{"compound": "monoclinic Au1 F6 Ga1 Na2", "space_group": "C2/m", "method": "WC", "computed minimum direct band gap [eV]": 3.127}
{"compound": "CaFeNiSi2", "space_group": "I-4m2", "method": "OFR2", "D(E) averaged from about 0.4 eV below to about 0.4 eV above EF [states/eV per atom]": 0.552}